Calculations on a (001) film of Ag4Cu (about 11 Å thick ({103} on the underlying tetragonal axes), with Pd for the outermost Ag) with DFT-PBEsol yield a work function Φ of 4.85 eV. With DFT-HSE06, we obtain for the (11-20) surface of Zr4GeC2As [P-6m2] (8.4 Å thick) a work function Φ of 3.46 eV. Calculations on the (001) surface of CoSn4 [I41/acd] (5.8 Å thick) with DFT-r2SCAN yield a work function Φ of 4.19 eV. With DFT-r2SCAN, we obtain for the (10-10) surface of YAlSi [P-62m] (18.1 Å thick) a work function Φ of 3.07 eV.